Simulation summary

## cubic Cu5Lu
r²SCAN results
majority-minus-minority spin polarisation of the current: 0.00 %
min. plasma freq. over all directions: 4.10 eV
maximum plasma frequency over all directions: 4.10 eV
resistivity × mean free path (ρλ): 13.2 10⁻¹⁶ Ω m²
ρλ along the best axis: 13.2 10⁻¹⁶ Ω m²
resistivity × electron MFP, worst axis: 13.2 10⁻¹⁶ Ω m²

## Co7Mn [Fm-3m]
r²SCAN results
majority-minus-minority spin polarisation of the current: 70 %
min. plasma freq. over all directions: 5.98 eV
maximum plasma frequency over all directions: 5.98 eV
resistivity × mean free path (ρλ): 9.2 10⁻¹⁶ Ω m²
ρλ along the best axis: 9.2 10⁻¹⁶ Ω m²
resistivity × electron MFP, worst axis: 9.2 10⁻¹⁶ Ω m²

## Al3Co5 [Cmmm]
r²SCAN results
majority-minus-minority spin polarisation of the current: 99 %
min. plasma freq. over all directions: 4.34 eV
maximum plasma frequency over all directions: 4.97 eV
resistivity × mean free path (ρλ): 16.1 10⁻¹⁶ Ω m²
ρλ along the best axis: 14.8 10⁻¹⁶ Ω m²
resistivity × electron MFP, worst axis: 18.3 10⁻¹⁶ Ω m²

## Al3Ni2Th [P6/mmm]
r²SCAN results
majority-minus-minority spin polarisation of the current: 0.00 %
min. plasma freq. over all directions: 4.28 eV
maximum plasma frequency over all directions: 5.01 eV
resistivity × mean free path (ρλ): 13.1 10⁻¹⁶ Ω m²
ρλ along the best axis: 11.6 10⁻¹⁶ Ω m²
resistivity × electron MFP, worst axis: 17.9 10⁻¹⁶ Ω m²

## Al3TaZr4 [I4/mcm]
r²SCAN results
majority-minus-minority spin polarisation of the current: 0.00 %
min. plasma freq. over all directions: 1.56 eV
maximum plasma frequency over all directions: 1.80 eV
resistivity × mean free path (ρλ): 36.5 10⁻¹⁶ Ω m²
ρλ along the best axis: 31.5 10⁻¹⁶ Ω m²
resistivity × electron MFP, worst axis: 39.7 10⁻¹⁶ Ω m²

## Al20V2U [Fd-3m]
r²SCAN results
majority-minus-minority spin polarisation of the current: 0.00 %
min. plasma freq. over all directions: 2.12 eV
maximum plasma frequency over all directions: 2.12 eV
resistivity × mean free path (ρλ): 33.4 10⁻¹⁶ Ω m²
ρλ along the best axis: 33.4 10⁻¹⁶ Ω m²
resistivity × electron MFP, worst axis: 33.4 10⁻¹⁶ Ω m²

## GaIr3Pu2 [R-3m]
r²SCAN results
majority-minus-minority spin polarisation of the current: -13 %
min. plasma freq. over all directions: 2.94 eV
maximum plasma frequency over all directions: 3.37 eV
resistivity × mean free path (ρλ): 14.4 10⁻¹⁶ Ω m²
ρλ along the best axis: 11.7 10⁻¹⁶ Ω m²
resistivity × electron MFP, worst axis: 16.3 10⁻¹⁶ Ω m²

## GaCo2Hf2 [Immm]
r²SCAN results
majority-minus-minority spin polarisation of the current: 42 %
min. plasma freq. over all directions: 2.77 eV
maximum plasma frequency over all directions: 4.60 eV
resistivity × mean free path (ρλ): 14.4 10⁻¹⁶ Ω m²
ρλ along the best axis: 10.7 10⁻¹⁶ Ω m²
resistivity × electron MFP, worst axis: 25.4 10⁻¹⁶ Ω m²

## ordered Sr0.5Ca0.5Al2 [F-43m]
r²SCAN results
majority-minus-minority spin polarisation of the current: 0.00 %
min. plasma freq. over all directions: 5.63 eV
maximum plasma frequency over all directions: 5.63 eV
resistivity × mean free path (ρλ): 12.7 10⁻¹⁶ Ω m²
ρλ along the best axis: 12.7 10⁻¹⁶ Ω m²
resistivity × electron MFP, worst axis: 12.7 10⁻¹⁶ Ω m²

## Ir3OsLu2 [P6_3/mmc]
r²SCAN results
majority-minus-minority spin polarisation of the current: 0.00 %
min. plasma freq. over all directions: 3.13 eV
maximum plasma frequency over all directions: 4.51 eV
resistivity × mean free path (ρλ): 12.9 10⁻¹⁶ Ω m²
ρλ along the best axis: 8.8 10⁻¹⁶ Ω m²
resistivity × electron MFP, worst axis: 16.7 10⁻¹⁶ Ω m²

## Al5Co6Ta [Cmmm]
r²SCAN results
majority-minus-minority spin polarisation of the current: 0.00 %
min. plasma freq. over all directions: 1.73 eV
maximum plasma frequency over all directions: 4.65 eV
resistivity × mean free path (ρλ): 16.6 10⁻¹⁶ Ω m²
ρλ along the best axis: 11.7 10⁻¹⁶ Ω m²
resistivity × electron MFP, worst axis: 63.5 10⁻¹⁶ Ω m²

## Be2Ni3Fe [P4/mmm]
r²SCAN results
majority-minus-minority spin polarisation of the current: 43 %
min. plasma freq. over all directions: 5.79 eV
maximum plasma frequency over all directions: 6.10 eV
resistivity × mean free path (ρλ): 9.8 10⁻¹⁶ Ω m²
ρλ along the best axis: 9.7 10⁻¹⁶ Ω m²
resistivity × electron MFP, worst axis: 10.1 10⁻¹⁶ Ω m²

## Al11Mn4 [P-1]
r²SCAN results
majority-minus-minority spin polarisation of the current: 2 %
min. plasma freq. over all directions: 1.89 eV
maximum plasma frequency over all directions: 2.91 eV
resistivity × mean free path (ρλ): 29.3 10⁻¹⁶ Ω m²
ρλ along the best axis: 23.3 10⁻¹⁶ Ω m²
resistivity × electron MFP, worst axis: 43.9 10⁻¹⁶ Ω m²

## CoHoGe [Pnma]
r²SCAN results
majority-minus-minority spin polarisation of the current: 0.00 %
min. plasma freq. over all directions: 1.74 eV
maximum plasma frequency over all directions: 2.53 eV
resistivity × mean free path (ρλ): 22.1 10⁻¹⁶ Ω m²
ρλ along the best axis: 16.2 10⁻¹⁶ Ω m²
resistivity × electron MFP, worst axis: 29.5 10⁻¹⁶ Ω m²

## Al5Co2Ta [I4/mmm]
r²SCAN results
majority-minus-minority spin polarisation of the current: 0.00 %
min. plasma freq. over all directions: 1.74 eV
maximum plasma frequency over all directions: 2.00 eV
resistivity × mean free path (ρλ): 57.3 10⁻¹⁶ Ω m²
ρλ along the best axis: 44.5 10⁻¹⁶ Ω m²
resistivity × electron MFP, worst axis: 66.9 10⁻¹⁶ Ω m²

## Al3Ir4Li [I4/mmm]
r²SCAN results
majority-minus-minority spin polarisation of the current: 0.00 %
min. plasma freq. over all directions: 6.83 eV
maximum plasma frequency over all directions: 7.42 eV
resistivity × mean free path (ρλ): 10.6 10⁻¹⁶ Ω m²
ρλ along the best axis: 10.0 10⁻¹⁶ Ω m²
resistivity × electron MFP, worst axis: 12.1 10⁻¹⁶ Ω m²